Computed values

Formula & Symmetry & Case & Method & Remark & Number of unpaired spins in charge state +4 & Number of unpaired spins in charge state +2 & Number of unpaired spins in charge state +1 & Number of unpaired spins in charge state 0 \\
\hline
GeTe$_2$O$_6$ & P2$_1$/c & native Ge interstitial (Ge$_{i}$) & r2SCAN with HSE06 band edges & further charges may be stable & 0.00 & 0.00 & 1 & 0.00 \\